Simulation summary

Crystal	Space group	Functional	Remark	Bulk modulus [GPa]
W₂IrRh	I4/mmm, tetragonal	MACE-MPA-0 (machine-learned potential)	-	340
Na2AuH5	I4mm	PBEsol+D3	-	23
Cs₂CaH₂F₂	I4/mmm, tetragonal	optB88-vdW	-	27
Ba₂NiSbO₆	Fm3̄m, cubic	PET-OMAD-S (machine-learned potential)	-	143
LaCd5	P6/mmm	HSE06	-	57
PdCuO2	R-3m	LDA	-	201
Ru₂PtNi	Cmmm, orthorhombic	HSE03	-	298
TiTa₅C₆	P3̄m1, trigonal	PBEsol	-	329
In₄Ga₂P₅As	P3m1, trigonal	PBEsol	-	68
NaAgBr6	R-3	PET-MAD-S 1.6 (machine-learned potential)	doubtful: the cell is unstable against strain in DFT	18
Na₂CuSbS₄	I4̄2m, tetragonal	PBEsol	-	40
ordered InSi₀.₅Ge₀.₅O₃	P31m, trigonal	LDA	-	121